Calculated properties

Within DD-PBE0 on HSE06 geometries, C on O's site in rutile SnO2 (P42/mnm) (charge +3, spin 1/2, about C1 symmetry, nucleus: O with 1 C at 1.38 Å and 2 Sn at 2.25 to 2.29 Å, 1.38 Å from the atom with the most spin) (remark: this charge is never the stable one; a lower, rearranged state exists) is found to have an isotropic ¹⁷O hyperfine coupling a of -3.91 MHz, an axial ¹⁷O hyperfine coupling b (A∥ = a + 2b) of -8.42 MHz, a quadrupole coupling eQVzz/h of ¹⁷O of -7.78 MHz and a net spin on the atom (in its Voronoi cell) of 0.048 electrons.
Within ωB97M-V/SMD//B3LYP-D4, In–As bond cleavage in In(OH)2(H2O)-AsH2 (a cluster model of InAs) by HF in aqueous solution (no further explicit waters, etchant at 1 mol/L, a path on which the metal first binds the new group) (remark: this method missed its lab check; includes the metal's uptake of water; the metal may hold too few waters) is found to have a Gibbs energy of the reactant complex relative to the separated reactants (25 °C) of -27.1 kJ/mol, a Gibbs energy of the first transition state relative to the separated reactants (2 H transfers, 25 °C) of 67.5 kJ/mol, a Gibbs energy of the first intermediate relative to the separated reactants (with the bond whole and no new group other than water on the metal, 25 °C) of 26.0 kJ/mol, a Gibbs energy of the second transition state relative to the separated reactants (In-F forms and H transfer, 25 °C) of 48.9 kJ/mol, a Gibbs energy of the second intermediate relative to the separated reactants (with the bond whole and a new group other than water on the metal, 25 °C) of 6.7 kJ/mol and a Gibbs energy of the product complex relative to the separated reactants (25 °C) of 21.5 kJ/mol.
Within HSE06 on r²SCAN geometries, an O atom (bonded to 3 In; 3.96 Å from the defect) at interstitial H (charge -1; as H on metal; nearest metals In at 1.9 Å, In at 2.0 Å, In at 2.9 Å, In at 3.3 Å and In at 3.4 Å) in amorphous In2O3 (remark: such values missed their lab check; a learned potential made the glass; the structure isn't a minimum in HSE06; usually not the lowest form at this charge) is found to have a quadrupole coupling C_Q of ¹⁷O of 4.44 MHz.
Within RPBE on rescaled r²SCAN geometries, an unsupported 1.12-nm-thick nanosheet with (101) faces, made of copper dialuminide (CuAl2) (I4/mcm, No. 140) (18 atomic layers, Al termination top and bottom, bulk-truncated d_12(Al–Cu) = 0.34 Å, ordered N adatoms (4.3 nm⁻²) on the top face only) (remark: not checked against measurements; partly reconstructed from the ideal cut; for the clean film: partly reconstructed from the ideal cut) is found to have an adsorption energy per N atom (against ½ N2, negative if bound, without zero-point energy) of -0.44 eV.
The reaction O-In(NMe2)2* + H2O → O-In(NMe2)(OH)* + HNMe2 (co-reactant's ligand exchange; following O-H* + In(NMe2)3 → O-In(NMe2)2* + HNMe2; the grafted In is bonded to one O and two OH of the surface) on hydroxylated beta-Ga2O3 (010) surface with 5.8 terminal and 5.8 bridging OH groups per square nanometre (surface supercell of 1.37 nm²) was studied in r²SCAN+rVV10 (remark: this method missed its lab check on barriers; a barrierless path may exist; a higher saddle may lie on the way; the saddle covers only a later part of the step), where its activation barrier (from the start of the path) equals 0.04 eV and its transition-state energy (relative to the separated reactants) equals -1.24 eV.
An O atom (of a hydroxyl; neighbours Ga at 1.92 Å (which has 5 O), Zn at 2.17 Å (5 O), Zn at 2.31 Å (5 O); H at 0.984 Å; 0.98 Å from the defect) at interstitial H (charge -1; as a hydroxyl; nearest metals Ga at 2.5 Å, Zn at 2.5 Å, Ga at 2.5 Å, Ga at 2.5 Å and Ga at 2.7 Å) in amorphous In-Ga-Zn oxide (In:Ga:Zn = 1:4:1) was studied in r²SCAN ΔSCF (remark: a learned potential made the glass; metals trap two of the electrons, and in HSE06 such forms are almost never as stable as charge +1; includes a lasting rearrangement of the glass; without the cell's charged background, about 0.2 eV higher per unit of positive charge), where its core-level O 1s binding-energy shift (relative to its element's mean in the defect-free film) equals 0.38 eV.
A Zn atom (bonded to 4 O; 3.43 Å from the defect) at an O vacancy with one H 2.1 Å away (charge -1; as H on metal; the missing O was bonded to 2 Ga and 1 Zn; the metals nearest to the vacant site are Ga at 1.4 Å, Ga at 1.4 Å, Zn at 2.1 Å, In at 3.1 Å and Zn at 3.1 Å) in amorphous 1:1:2 indium-gallium-zinc oxide was studied in HSE06 on r²SCAN geometries (remark: such values missed their lab check; a learned potential made the glass; metals trap two of the electrons, and in HSE06 such forms are almost never as stable as charge +1), where its quadrupole coupling C_Q of ⁶⁷Zn equals -17.2 MHz.
Within HSE06 ΔSCF on r²SCAN+rVV10 geometries, an F atom (bonded to B) of intact adsorbed BF3 on bare monoclinic HfO2(001) (coverage 0.95 per nm²) (remark: not checked against measurements; the surface is metastable, as it has a lower form; partly dissociated, with a bond stretched by over 18%; at best metastable, as a reacted form is lower; a bond of the surface opens) is found to have a core-level F 1s binding-energy shift (relative to F bonded to B in gaseous BF3) of -2.80 eV.
one S atom on free-standing monolayer h-BN with a Stone–Wales defect (at the permeation transition state, relaxed defect with two inequivalent sides, one labeled upper) was studied in r²SCAN+rVV10 (remark: bonds of the sheet break open; new bonds form within the sheet; leaves out a step that changes one of the sheet's bonds; the atom heals the defect), where its height above the sheet's mid-plane equals -0.06 Å, its Bader charge of S equals -1.44 e, its magnetic moment in the PAW sphere of S equals 0.00 μB, its shortest distance from the guest S to the sheet's B equals 1.72 Å, its largest displacement of an atom of the sheet equals 1.92 Å and its deformation energy of the sheet equals 4.81 eV.
Within HSE06-D3(BJ) on r²SCAN+rVV10 geometries, a bilayer of GaSe-type Ga2SSe (Se-Ga-Ga-S from the bottom) on HfS2 midway between AbC AccA and AbC BaaB stacking (site order bottom to top, uppercase = anion, coherently strained layers) (remark: not checked against measurements; sensitive to the layer spacing, which this method didn't relax) is found to have an energy relative to AbC AccA stacking of 26.25 meV per unit cell.
ZnF2* → ZnF* + F* on Pt(111) was studied in rev-vdW-DF2 (remark: this method missed its lab check), where its activation barrier from the adsorbed reactant equals 0.28 eV and its energy of the transition state relative to the gas-phase reactant equals -0.78 eV.
An O atom (bonded to 4 Zn; 3.93 Å from the defect) at interstitial H (charge -1; as H on metal; nearest metals Zn at 1.6 Å, Zn at 1.7 Å, Ga at 2.7 Å, Zn at 3.0 Å and Ga at 3.5 Å) in amorphous Ga-Zn oxide (Ga:Zn = 1:2) was studied in r²SCAN (remark: such values missed their lab check; a learned potential made the glass; usually not the lowest form at this charge; includes a lasting rearrangement of the glass), where its quadrupole coupling C_Q of ¹⁷O equals 1.68 MHz and its field-gradient asymmetry η equals 0.27.
Within r²SCAN+rVV10//rev-vdW-DF2, the fragmentation of surface-bound Al(C2H5)3 into Al(C2H5)2 and C2H5 adsorbates on Al-terminated Al3Ta(110) after preadsorption of 5.7 × 10¹⁴ Br atoms/cm² (A = 1.4 nm²) (remark: the same calculation in rev-vdW-DF2 missed its lab check on clean surfaces' barriers; an adsorbed state may be short-lived; the barrier may be far too high, as the path may not begin at the reactant's lowest pose; the layer rearranges into a higher form than its reference, and a lower one may exist; only an estimate, as no saddle converged) is found to have an activation barrier from the adsorbed reactant of 0.64 eV.
Within HSE06 at r²SCAN's lattice, a boron atom occupying a gallium lattice site in wurtzite gallium(III) nitride (P63mc, No. 186) (charge +1, C3v symmetry, local vibrational mode: the highest of 6, 2-fold degenerate) is found to have a harmonic wavenumber of 943 cm-1.
the gas-phase ion-pair formation e⁻ + GeCl2(NMe2)2 → GeCl2(NMe2)⁻ + NMe2⁺ (rearranged) + e⁻ was studied in PBE0-D3(BJ)//ωB97X-D3(BJ) (remark: not checked against measurements), where its thermochemical threshold energy at 0 K equals 5.80 eV.
interstitial H in a non-crystalline Ga-Sn-Zn mixed oxide (Ga:Sn:Zn = 1:2:4 by moles of metal) (charge state -1, H forms a hydroxyl on an O with one Zn (1.99 Å) and two Sn neighbours (2.06, 2.40 Å), nearest other O 1.85 Å from H) was studied in r²SCAN (remark: a learned potential made the glass; this method's wavenumbers just missed their lab check), where its harmonic O-H stretch wavenumber equals 3362 cm-1, its O-H bond length equals 0.983 Å and its Bader charge of H equals 0.62 e.